Simulation summary

| formula | space group | case | functional | remark | result |
|---|---|---|---|---|---|
| cubic ZnS | - | interstitial Ag atom, at the lowest point of the migration energy curve | r²SCAN | a rival form or path lies close; not checked against measurements | isotropic elastic dipole in charge state +1 with the Fermi level at the VBM (positive for lattice expansion) 9.8 eV |
| GaAs | - | substitutional Ru on the Ga site, lowest-energy configuration for each charge state | HSE | - | isotropic elastic dipole in charge state +1 with the Fermi level at the VBM (positive for lattice expansion) -1.4 eV |
| GaP | - | interstitial Ag atom, at the lowest point of the migration energy curve | r²SCAN | a rival form or path lies close; not checked against measurements | isotropic elastic dipole in charge state +1 with the Fermi level at the VBM (positive for lattice expansion) 10.0 eV |
| rock-salt ZrN | Fm-3m | substitutional Ta on the Zr site | r²SCAN | not checked against measurements | elastic dipole P, with Pij = P δij (positive for expansion of the host) -5.5 eV |
| GaSb | - | substitutional Co on the Ga site, lowest-energy configuration for each charge state | HSE | not checked against measurements | isotropic elastic dipole in charge state -1 with the Fermi level at the VBM (positive for lattice expansion) -1.3 eV |
| CdTe | - | substitutional Sn on the Cd site, lowest-energy configuration for each charge state | r²SCAN | not checked against measurements | isotropic elastic dipole in charge state +1 with the Fermi level at the VBM (positive for lattice expansion) 4.3 eV |
| zinc-blende Si0.5Ge0.5 | F-43m | substitutional Re on the Si site, atomically ordered alloy, global-minimum geometry for each charge state q | HSE | not checked against measurements | isotropic elastic dipole in charge state -1 with the Fermi level at the VBM (positive for lattice expansion) 1.5 eV |
| Nb | - | Sc substitutional | GGA-PBEsol | a doubtful electronic state; this method missed its lab check | elastic dipole P, with Pij = P δij (positive for expansion of the host) 3.9 eV |